DFT results

La2GaNiB2N2 (P-4m2) by SevenNet-0 (machine-learned potential) -> bulk elastic modulus 161 GPa
ZrNiGe (P4/nmm) by DFT-PBEsol -> bulk elastic modulus 159 GPa
LaTaTe4 (Cmc21) by DFT-PBEsol (remark: doubtful: it relaxed to a cell whose proportions differ from the given one's by over 8%) -> bulk elastic modulus 40 GPa
Pd3SnSe5 (R3) by DFT-PBEsol -> bulk elastic modulus 75 GPa